{"formula": "tetragonal Mg₃₀CuSrO₃₂", "sg": "P4/mmm", "xc": "r2SCAN+U", "other spins edge below the valence band top [eV]": 0.35, "other spins edge above the conduction band bottom [eV]": 2.71}
{"formula": "monoclinic ordered Mg₀.₅Cd₀.₅Te", "sg": "Cm", "xc": "GW (G0W0@r2SCAN)", "theoretical least direct gap [eV]": 2.84, "quasiparticle weight at valence top": 0.78, "quasiparticle weight at conduction bottom": 0.80, "theoretical band gap with spin-orbit coupling [eV]": 2.60, "theoretical least direct gap with spin-orbit coupling [eV]": 2.60}
{"formula": "CrCo3Ni", "sg": "P-1", "xc": "r²SCAN", "plasma frequency [eV]": 3.63, "rms Fermi velocity [×10⁵ m/s]": 2.56, "resistivity times mean free path [×10⁻¹⁶ Ω m²]": 11.0, "lowest plasma frequency [eV]": 3.17, "highest plasma frequency [eV]": 3.98, "resistivity times mean free path along best axis [×10⁻¹⁶ Ω m²]": 8.61}
{"formula": "orthorhombic W₃Nb₂Ta₃", "sg": "Immm", "xc": "r²SCAN", "width of hyperbolic range [eV]": 0.00, "mean interband ε2 from 800 to 2500 nm": 32}
{"formula": "tetragonal VFr₃OF₅", "sg": "I4mm", "xc": "r2SCAN+U", "site moments (V) [μB]": 0.75, "site moments (O) [μB]": -0.11}
{"formula": "Cu18Ga", "sg": "R-3", "xc": "r²SCAN", "electrons per atom (filled shells, Cu 3d)": 9.8, "band centre from the Fermi level (filled shells, Cu 3d) [eV]": -3.10, "electrons per atom (filled shells, Ga 4s)": 1.4, "band centre from the Fermi level (filled shells, Ga 4s) [eV]": -7.34, "electrons per atom (filled shells, Ga 4p)": 3.0, "band centre from the Fermi level (filled shells, Ga 4p) [eV]": -4.22}
{"formula": "tetragonal AlFe₂", "sg": "I4₁/amd", "xc": "r²SCAN", "resistivity times mean free path along worst axis [×10⁻¹⁶ Ω m²]": 17.5, "spin polarisation of current [%]": 69}
{"formula": "Ca6MgZn", "sg": "I4/mmm", "xc": "r²SCAN", "shear modulus [GPa]": 14.0, "Young's modulus [GPa]": 34.7, "Poisson ratio": 0.24, "density [g/cm³]": 1.94, "hydrostatic bulk modulus [GPa]": 21.9, "universal anisotropy index": 0.84}